* monoclinic VPtTe$_{4}$ in P2/m, pressure: 8 GPa: rev-vdW-DF2 electronic density of states near the Fermi level (within about 0.2 eV) 0.542 states/eV per atom, DOS spin polarization near E$_{F}$ 36.20 %, highest spin magnetic moment among all atomic sites 1.450 Bohr magnetons
* LiCuS in F-43m: PBEsol+U hole effective mass (harmonic mean over directions) 0.427 m0, polycrystalline shear modulus in the Voigt-Reuss-Hill approximation 44.10 GPa, polycrystalline Young's modulus (Hill) 110.0 GPa, elastic tensor component C$_{11}$ 120.6 GPa, elastic tensor component C$_{12}$ 48.25 GPa
* hexagonal AgCu$_{2}$Al in P$\bar{6}$m2: DFT (LDA) average electron speed at the Fermi level 9.578 10⁵ m/s
* hexagonal LiIr$_{2}$Tl in P6$_{3}$/mmc, with the lattice vectors of LiCo$_{2}$Tl: DFT-PBE computed band gap 0.00 eV